First-principles data

## Ti15CrC13 (R3m)
DFT (PBEsol) results
bulk modulus: 210 GPa

## RhVS$_{4}$ (C2/m)
r2SCAN+rVV10 results
ρ$_{calc}$: 3.91 g cm⁻³
formation energy ΔE$_{cp}$ relative to the most competing phases: 126 meV per atom
E$_{coh}$ per atom: 4.56 eV per atom

## Mn$_{5}$Sn (P$\bar{6}$2m)
r2SCAN meta-GGA results
ρ$_{calc}$: 6.86 g cm⁻³
formation energy ΔE$_{cp}$ relative to the most competing phases: 45 meV per atom
E$_{coh}$ per atom: 3.23 eV per atom
total density of states (TDOS) at E$_{F}$: 0.70 per eV per atom

## chromium disilicide (I4/mmm)
r2SCAN meta-GGA results
ρ$_{calc}$: 5.16 g cm⁻³
formation energy ΔE$_{cp}$ relative to the most competing phases: -123 meV per atom
E$_{coh}$ per atom: 4.54 eV per atom
total density of states (TDOS) at E$_{F}$: 0.05 per eV per atom
experiment: CrSi2 (P6222): density 5 g/cm³ (300 K)

## CaCo$_{2}$N$_{2}$ (P$\bar{3}$m1)
r2SCAN meta-GGA results
ρ$_{calc}$: 5.52 g cm⁻³
formation energy ΔE$_{cp}$ relative to the most competing phases: 137 meV per atom
E$_{coh}$ per atom: 4.51 eV per atom
total density of states (TDOS) at E$_{F}$: 0.55 per eV per atom

## gray arsenic (R$\bar{3}$m), start: HSE06
G₀W₀@HSE06 with spin-orbit coupling results
G0W0 class margin: 0.50 eV
signed inversion gap at the G0W0 level (negative when bands are inverted): -2.09 eV
lasting inversion energy from one-shot GW: -0.50 eV

## LaNbSn$_{2}$ (C2/m)
r2SCAN meta-GGA results
atomic volume: 26.5 Å³/atom

## AlTiS3 (I41/amd)
r2SCAN+rVV10 results
remark: the magnetic order is undecided
net magnetic moment μ: 0.00 Bohr magnetons per atom

## bunsenite (nickel(II) oxide), double counting: following, kelvin: 600
PBEsol+DMFT at 600 K, paramagnetic results
calculated energy gap of the paramagnetic state from dynamical mean-field theory: 4.3 eV
maximum persistent local moment μ$_{loc}$ (one Cartesian component, paramagnetic DMFT): 1.90 μ_B
largest DMFT instantaneous on-site magnetic moment (z component): 1.91 μ_B
experiment: NiO (Fm-3m): band gap 3.85 eV (p-type)

## Pr$_{2}$Cd$_{3}$Sb$_{4}$ (P$\bar{3}$m1)
r2SCAN+rVV10 results
ρ$_{calc}$: 6.62 g cm⁻³
formation energy ΔE$_{cp}$ relative to the most competing phases: 42 meV per atom
total density of states (TDOS) at E$_{F}$: 0.03 per eV per atom

## Co$_{3}$Ag$_{3}$Sb$_{4}$ (C2/m)
r2SCAN+rVV10 results
atomic volume: 17.8 Å³/atom

## BiFeSiO$_{5}$ (C2/c)
HSE06 hybrid DFT results
site magnetic moment (max.): 3.93 μ_B
μ$_{0M}$: 0.00 T
energy by which FM order is favored over the best competing order: -98 meV per magnetic atom

## pentanickel tetraphosphide (R3m)
r2SCAN meta-GGA results
ρ$_{calc}$: 6.45 g cm⁻³
E$_{coh}$ per atom: 4.49 eV per atom
total density of states (TDOS) at E$_{F}$: 0.322 per eV per atom

## (210) Mn$_{4}$Ni surface (I4/m)
r2SCAN meta-GGA results
specific surface energy: 1.73 J m-2

## Mg$_{2}$MoCr$_{3}$C$_{2}$ (P6$_{3}$/mmc)
r2SCAN meta-GGA results
net magnetic moment μ: 0.00 Bohr magnetons per atom

## Fe2AlVO6 (R3), start: HSE06
spin-polarised G₀W₀@HSE06 (with r2SCAN+U's spin-orbit coupling added) results
QP band gap E$_{g}$ (G0W0/HSE06, with SOC): 2.18 eV
conduction band edge spin splitting (HSE06+G0W0 with SOC): 1.97 eV
E(lowest empty d) − E$_{CBM}$ (G₀W₀/HSE06 + SOC): 0.00 eV

## NaBaWMoO$_{6}$ (F$\bar{4}$3m)
r2SCAN+U results
shear modulus: 91 GPa
E: 231 GPa

## Mg$_{5}$Se$_{3}$ (P3)
r2SCAN+rVV10 results
formation energy: -1.06 eV per atom

## iron(III) tantalate (C2/m)
r2SCAN+U+rVV10 results
ρ$_{calc}$: 6.55 g cm⁻³
formation energy ΔE$_{cp}$ relative to the most competing phases: 30 meV per atom

## ZnSc$_{2}$S$_{4}$ thiospinel
r2SCAN, of the electrons alone, at long wavelengths results
index of refraction: 2.605
birefringence: 0.000

## (102) Be$_{3}$Zn$_{3}$P$_{4}$ surface (Pm)
r2SCAN meta-GGA results
specific surface energy: 0.59 J m-2

## La2SiO4 (P-1)
r2SCAN meta-GGA results
calculated bandgap energy: 1.20 eV

## Zr$_{8}$CoPd$_{8}$CuPb$_{8}$ (P$\bar{4}$2m)
r2SCAN meta-GGA results
net magnetic moment μ: 0.00 Bohr magnetons per atom

## CoPd4Ga3 (Pbam), double counting: fixed, bands: pbesol, kelvin: 600
PBEsol+DMFT at 600 K with a fixed double counting results
percentage of magnetic-ion-derived states at the poorer edge of the DMFT gap E$_{g}$, reported as 0 if E$_{g}$ is zero or set by a wide band: 0.00 %

## LiY (P$\bar{3}$)
r2SCAN meta-GGA results
formation energy: 0.01 eV per atom

## Ca$_{3}$ZrO$_{5}$ (Pmc2$_{1}$)
r2SCAN meta-GGA results
calculated bandgap energy: 3.60 eV

## Sc2Zr2O7 (Amm2)
r2SCAN meta-GGA results
high-frequency dielectric constant ε$_{∞}$ (r2SCAN): 4.73

## SrLa$_{2}$ZnO$_{5}$ (I4/mcm)
r2SCAN meta-GGA results
atomic volume: 14.8 Å³/atom

## Ba$_{3}$IrO$_{5}$ (Pnnm)
r2SCAN+rVV10 results
formation energy: -2.36 eV per atom

## BaCaZr$_{2}$O$_{6}$ (R3)
r2SCAN meta-GGA results
ρ$_{calc}$: 5.36 g cm⁻³
formation energy ΔE$_{cp}$ relative to the most competing phases: 42 meV per atom
E$_{coh}$ per atom: 6.81 eV per atom

## Mn$_{3}$Cr$_{2}$Ge$_{3}$O$_{12}$ garnet
r2SCAN+U results
formation energy: -2.09 eV per atom

## Al$_{3}$NTe$_{3}$ (P4/m)
r2SCAN+rVV10 results
ρ$_{calc}$: 3.60 g cm⁻³
formation energy ΔE$_{cp}$ relative to the most competing phases: 163 meV per atom
E$_{coh}$ per atom: 4.06 eV per atom